Computed values

r²SCAN gives Y2Au2Te in Amm2 a mean atomic volume of 26.7 Å³/atom.
r²SCAN+D3(BJ) gives ReMo3S4Se2Te2 in P3m1 (remark: without LO-TO splitting) a highest phonon wavenumber at q = 0 (without LO–TO splitting) of 446 cm^-1.
GGA-PBEsol predicts that CN in Pnnm has a lowest q = 0 optical phonon frequency ν_opt (minus sign if imaginary) of 289.9 cm^-1.
LDA predicts that KNa3N4Cl2 in Cm has a mean atomic volume of 16.9 Å³/atom.